Simulation summary

| crystal | space group | system | theory | frequency below which heat is carried (50%) [cm-1] | frequency below which heat is carried (90%) [cm-1] |
|---|---|---|---|---|---|
| BaSbO₂Cl | Cmcm, orthorhombic | evaluated at temperature T = 300 K | r2SCAN meta-GGA | 56 | 329 |